hexagonal IrMg₂Sb (P6₃/mmc, No. 194) by r²SCAN -> theoretical band gap including spin-orbit coupling 0.00 eV
rhombohedral Ce₃BaK₂O₈ (R3m, No. 160) by r²SCAN -> ΔHf -3.07 eV/atom
orthorhombic Sn₅Co₃La₂ (Ibam, No. 72) by r²SCAN -> avg. Bader charge (La) 1.47 e, avg. Bader charge (Co) -0.43 e, avg. Bader charge (Sn) -0.33 e
VOF2 (Cc) by r²SCAN+U shifted to the HSE06 gap -> long-wavelength refractive index 1.85, high-frequency dielectric constant ε∞ 3.44, refractive index at a wavelength of 589 nm 1.92, Δn(λ → ∞) 0.341, birefringence Δn at 589 nm 0.392, Abbe no. 17
Yb(SeO3)F (P21/c) by r²SCAN -> stiffness coefficient c44 45.7 GPa, stiffness coefficient c55 36.9 GPa, stiffness coefficient c66 43.7 GPa, stiffness coefficient c15 -10.9 GPa, stiffness coefficient c25 -13.7 GPa, stiffness coefficient c35 -11.8 GPa
RaIrF6 (R-3m) by r²SCAN -> Nv at 300 K 6.2e+20 per cm³, energy separation to the next valence band of the same spin 0.00 eV, separation of the valence-band edges of the two spin channels 0.26 eV
tetragonal IrRuBa₂Ge₂ (P4̄m2, No. 115) by r²SCAN+rVV10 -> orbital-resolved DOS at EF for Ba 5d (eV⁻¹ per Ba atom) 0.85, orbital-resolved DOS at EF for Ru 4d (eV⁻¹ per Ru atom) 0.48, orbital-resolved DOS at EF for Ir 5d (eV⁻¹ per Ir atom) 0.26, orbital-resolved DOS at EF for Ge 4s (eV⁻¹ per Ge atom) 0.016, orbital-resolved DOS at EF for Ge 4p (eV⁻¹ per Ge atom) 0.21
cubic GaIn₅Cl₈ (F4̄3m, No. 216) by r²SCAN+rVV10 -> density of states effective mass for electrons 3.5 m₀, electron effective density of states (Nc) at 300 K 1.6e+20 per cm³, energy difference between the first and second conduction bands 0.21 eV, effective mass of holes 2.6 m₀, valence band DOS mass 6.9 m₀, Nv at 300 K 4.6e+20 per cm³